DFT results

KCsAl2Si2 (P4mm) was studied in r2SCAN meta-GGA, where its density of states within about 0.2 eV of the Fermi level equals 0.104 states/eV per atom.
Within DFT (PBEsol), InBi (P4/nmm) (+2.25% [100]/[001] shear strain) (remark: doubtful) is found to have a density of states within about 0.2 eV of the Fermi level of 0.275 states/eV per atom.